Simulation summary

At the r²SCAN level, Pd on Si's site in TiSi2 in Fddd (with a the shortest axis and c the longest) shows a point-defect relaxation volume from a 192-site supercell calculation of 6.1 Å3, a nearest defect atom–Si distance of 2.52 Å and a Bader charge on the Pd point-defect atom of -0.91 e.

According to DD-r2SCAN, sulfur replacing silicon (SSi) in 4H-CSi (ground-state configuration in each charge state) (remark: not checked against measurements) has a relaxation volume ΔV_rel of the 0 charge state of 3.9 Å3, a dE_f/dε for biaxial strain in the (001) plane, tension positive, q = 0 of -183 meV/%, a dE_f/dε for uniaxial stress ∥ [100] (ε > 0 in tension, q = 0, min. over orientations) of -120 meV/% and a strain derivative of the defect formation energy for uniaxial stress along [100] (tensile strain positive), charge state 0, maximum over defect orientations of 21 meV/%.

At the r²SCAN level, molybdenum replacing silicon (MoSi) in cubic CoSi2 in No. 225 shows a point-defect relaxation volume from a 192-site supercell calculation of 6.1 Å3, a nearest defect atom–Co distance of 2.32 Å and a Bader charge on the Mo point-defect atom of 0.80 e.

According to HSE, interstitial Ge in cubic Y2O3 in Ia-3 (in the lowest form on its migration path) (remark: a rival form or path lies close; not checked against measurements) has a relaxation volume ΔV_rel of the 0 charge state of 18.3 Å3.